Calculated properties

compound  space group  system  functional  result
Au2SnSb2  R-3m, no. 166  +3% biaxial strain in the (0001) plane, other dimensions held  MACE-MPA-0 (machine-learned potential)  energy difference ΔE with respect to the unstrained lattice 16.04 meV per atom; half-trace of the in-plane stress tensor (compression negative) 3.192 GPa
VReSe4  Cm, no. 8  -  LDA  density of states within about 0.2 eV of the Fermi energy 0.373 states/eV per atom